| compound | space group | case | method | remark | direct multiphonon capture cross-section at 300 K (hole capture at charge +1) [cm²] | direct multiphonon capture cross-section at 150 K (hole capture at charge +1) [cm²] | direct multiphonon capture cross-section at 450 K (hole capture at charge +1) [cm²] | direct multiphonon capture coefficient at 300 K (hole capture at charge +1) [cm³/s] | activation energy of the capture cross-section near 300 K (hole capture at charge +1) [eV] |
|---|---|---|---|---|---|---|---|---|---|
| IGZO (InGaZnO₄) | #10 | pair made of Ga on the Zn site and an O vacancy defect (Ga_Zn–Vac_O), cation-ordered structure, O site coordinated by 2 Ga + 2 Zn, average distance 1.99 Å, total magnetic moment 1 μB for q = +2 and 0 μB for q = +1, metastable configuration for q = +2 | HSE06 + one-dimensional multiphonon theory | one charge is never the lowest (negative U); the pair isn't bound at some charges; depends on where the coupling is taken; such values missed their lab check badly, and real capture can be far faster | 1.8e-19 | 1.4e-20 | 5.5e-19 | 1.4e-12 | 0.08 |